Al3NPSb (Cm, monoclinic) / MACE-MPA-0 (machine-learned potential) (remark: doubtful: it relaxed to a cell whose proportions differ from the given one's by over 8%) / modulus of rigidity (Hill average): 34.03 GPa / polycrystalline Young's modulus (Hill): 89.62 GPa / Poisson's ratio (Hill): 0.317 / longitudinal wave velocity of the polycrystalline aggregate: 5.885 km s⁻¹ / polycrystalline transverse sound velocity: 3.047 km s⁻¹ / Debye temperature ΘD from the average sound velocity: 382.6 K
diamond cubic Si (Fd-3m, cubic) / MACE-MPA-0 (machine-learned potential) / modulus of rigidity (Hill average): 49.14 GPa / polycrystalline Young's modulus (Hill): 123.9 GPa / C11: 127.3 GPa / C12: 65.86 GPa / C44: 67.30 GPa / Poisson's ratio (Hill): 0.261 [measured: shear modulus = 66.2 GPa, Young's modulus = 165 GPa (bulk), C11 = 165.7 GPa (cubic, single crystal), C12 = 64 GPa (single crystal, 300 K), C44 = 79.56 GPa (cubic, single crystal), Poisson's ratio = 0.279]
Bi3SbS4Br4 (Pm, monoclinic) / PET-OMat-S+D3(BJ) (machine-learned potential) / modulus of rigidity (Hill average): 11.87 GPa / polycrystalline Young's modulus (Hill): 30.58 GPa / maximum zone-centre phonon frequency ω_max of the modelled cell: 311.3 cm-1 / mixing energy relative to SbSBr and BiSBr in the Pnma structure: 0.64 meV per atom / Poisson's ratio (Hill): 0.288
HfZr5N6 (P-6m2, hexagonal) / MACE-MPA-0 (machine-learned potential) / modulus of rigidity (Hill average): 141.7 GPa / polycrystalline Young's modulus (Hill): 354.1 GPa / C11: 441.0 GPa / C12: 122.9 GPa / C13: 126.4 GPa / C33: 485.9 GPa
In2GaAlSb4 (P-4m2, tetragonal) / PET-OMat-S (machine-learned potential) / modulus of rigidity (Hill average): 21.73 GPa / polycrystalline Young's modulus (Hill): 55.38 GPa / C11: 74.42 GPa / C12: 17.76 GPa / C13: 31.39 GPa / C33: 58.61 GPa
rock-salt NaBr / GGA-PBE / modulus of rigidity (Hill average): 11.17 GPa / polycrystalline Young's modulus (Hill): 28.11 GPa / C11: 37.87 GPa / C12: 10.10 GPa / C44: 9.65 GPa / Poisson's ratio (Hill): 0.258 [measured: shear modulus = 12 GPa (polycrystal, 298 K), Young's modulus = 30 GPa (polycrystal, 298 K), C11 = 38.7 GPa (rock-salt, single crystal, 293 K), C12 = 9.95 GPa (single crystal, 240 K), C44 = 9.7 GPa (rock-salt, single crystal, 293 K), Poisson's ratio = 0.26 (cubic, 293 K, polycrystal average from single-crystal data)]
SrCa7 (P-6m2) / GGA-PBEsol / modulus of rigidity (Hill average): 9.65 GPa / polycrystalline Young's modulus (Hill): 24.36 GPa / maximum zone-centre phonon frequency ω_max of the modelled cell: 154.3 cm-1 / mixing energy relative to Sr and Ca in the P63/mmc structure: 7.069 meV per atom / Poisson's ratio (Hill): 0.262 / longitudinal wave velocity of the polycrystalline aggregate: 4.060 km s⁻¹
CoNiCu (P3m1, trigonal) / PET-OMat-S (machine-learned potential) / modulus of rigidity (Hill average): 75.60 GPa / polycrystalline Young's modulus (Hill): 198.6 GPa / C11: 311.7 GPa / C12: 129.0 GPa / C13: 98.84 GPa / C33: 319.4 GPa
MgSiO3 (R32, rhombohedral) / GGA-PBE / modulus of rigidity (Hill average): 121.1 GPa / polycrystalline Young's modulus (Hill): 303.0 GPa / C11: 358.0 GPa / C12: 144.2 GPa / C13: 95.68 GPa / C33: 438.7 GPa [measured: MgSiO3 (perovskite, Pnma): shear modulus = 184 GPa (isotropic aggregate value); MgSiO3 (phase not stated): Young's modulus = 90 GPa (ceramic)]
CsK3Cl2I2 (I4/mmm) / PET-OMAD-S (machine-learned potential) / modulus of rigidity (Hill average): 6.60 GPa / polycrystalline Young's modulus (Hill): 17.24 GPa / maximum zone-centre phonon frequency ω_max of the modelled cell: 147.8 cm-1 / Poisson's ratio (Hill): 0.306 / longitudinal wave velocity of the polycrystalline aggregate: 2.824 km s⁻¹ / polycrystalline transverse sound velocity: 1.494 km s⁻¹
Zn12SeSTe10 (P1, triclinic) / Stillinger-Weber (force field) / modulus of rigidity (Hill average): 24.61 GPa / polycrystalline Young's modulus (Hill): 65.36 GPa / maximum zone-centre phonon frequency ω_max of the modelled cell: 407.6 cm-1 / mixing energy relative to Zn6SeTe5 and Zn6STe5 in the C2 structure: 0.156 meV per atom / Poisson's ratio (Hill): 0.328 / longitudinal wave velocity of the polycrystalline aggregate: 4.162 km s⁻¹
Zn3CdSe4 (I-42m, tetragonal) / r2SCAN+D4 / modulus of rigidity (Hill average): 16.12 GPa / polycrystalline Young's modulus (Hill): 39.86 GPa
Sn7Ge3Si2 (P3m1, trigonal) / GFN1-xTB (tight binding) / modulus of rigidity (Hill average): 21.99 GPa / polycrystalline Young's modulus (Hill): 58.48 GPa / C11: 85.84 GPa / C12: 37.10 GPa / C13: 40.75 GPa / C33: 111.0 GPa
SnPtS4 (P2/m, monoclinic) / PET-MAD-S 1.6+D3(BJ) (machine-learned potential) / modulus of rigidity (Hill average): 29.08 GPa / polycrystalline Young's modulus (Hill): 71.96 GPa / Poisson's ratio (Hill): 0.237
Hf2SnSiO8 (I-4m2, tetragonal) / MACE-MPA-0 (machine-learned potential) / modulus of rigidity (Hill average): 52.60 GPa / polycrystalline Young's modulus (Hill): 145.0 GPa / maximum zone-centre phonon frequency ω_max of the modelled cell: 918.3 cm-1 / Poisson's ratio (Hill): 0.378 / longitudinal wave velocity of the polycrystalline aggregate: 6.142 km s⁻¹ / polycrystalline transverse sound velocity: 2.718 km s⁻¹
RuNiSi4 (C2/m) / PET-OMat-S (machine-learned potential) / modulus of rigidity (Hill average): 55.49 GPa / polycrystalline Young's modulus (Hill): 149.0 GPa
Ti3Cr2N5 (C2/m, monoclinic) / PET-OMat-S (machine-learned potential) / modulus of rigidity (Hill average): 130.3 GPa / polycrystalline Young's modulus (Hill): 330.6 GPa / Poisson's ratio (Hill): 0.269 / longitudinal wave velocity of the polycrystalline aggregate: 8.508 km s⁻¹ / polycrystalline transverse sound velocity: 4.785 km s⁻¹ / Debye temperature ΘD from the average sound velocity: 754.6 K
TaNbCN (P3m1, trigonal) / MACE-MPA-0 (machine-learned potential) / modulus of rigidity (Hill average): 107.2 GPa / polycrystalline Young's modulus (Hill): 286.2 GPa / C11: 481.1 GPa / C12: 205.7 GPa / C13: 162.0 GPa / C33: 571.7 GPa
Ta2MoWO11 (R3m) / PBE+D3(BJ) / modulus of rigidity (Hill average): 27.33 GPa / polycrystalline Young's modulus (Hill): 69.46 GPa / maximum zone-centre phonon frequency ω_max of the modelled cell: 1038 cm-1 / mixing energy relative to Ta2Mo2O11 and Ta2W2O11 in the R-3m structure: 0.201 meV per atom / Poisson's ratio (Hill): 0.271
MnFePdNi (Pmm2, orthorhombic) / PET-OMat-S (machine-learned potential) / modulus of rigidity (Hill average): 61.56 GPa / polycrystalline Young's modulus (Hill): 161.8 GPa / Poisson's ratio (Hill): 0.314 / longitudinal wave velocity of the polycrystalline aggregate: 5.090 km s⁻¹ / polycrystalline transverse sound velocity: 2.651 km s⁻¹ / Debye temperature ΘD from the average sound velocity: 374.9 K
Ti2Al5 (R-3m, rhombohedral) / MACE-MPA-0 (machine-learned potential) / modulus of rigidity (Hill average): 29.54 GPa / polycrystalline Young's modulus (Hill): 80.18 GPa / C11: 128.7 GPa / C12: 76.36 GPa / C13: 68.74 GPa / C33: 158.2 GPa
KNaTaAsO6 (F-43m) / MACE-MPA-0 (machine-learned potential) / modulus of rigidity (Hill average): 121.0 GPa / polycrystalline Young's modulus (Hill): 293.9 GPa / maximum zone-centre phonon frequency ω_max of the modelled cell: 824.1 cm-1 / mixing energy relative to Na2TaAsO6 and K2TaAsO6 in the R-3 structure: 11.60 meV per atom
MgBe3O4 (P3m1, trigonal) / SevenNet-l3i5 (machine-learned potential) / modulus of rigidity (Hill average): 71.07 GPa / polycrystalline Young's modulus (Hill): 187.2 GPa / C11: 288.5 GPa / C12: 106.7 GPa / C13: 88.76 GPa / C33: 405.1 GPa
spinel CdIn2O4 (Fd-3m) / GGA-PBE / modulus of rigidity (Hill average): 44.32 GPa / polycrystalline Young's modulus (Hill): 119.1 GPa / C11: 165.2 GPa / C12: 107.1 GPa / C44: 58.84 GPa / Poisson's ratio (Hill): 0.343